Crystal  Symmetry  expt.  Theory  Eg^HSE06 [eV]
Li2VCl6  P-31m  -  HSE06  1.61
SbSI  C2/m  SbSI (phase not stated): optical gap 2.0 eV (approximate, intrinsic absorption edge)  HSE06  1.96
RuSeS  P2_13  -  HSE06  1.41
SrPb2As2  P-3m1  -  HSE06  0.16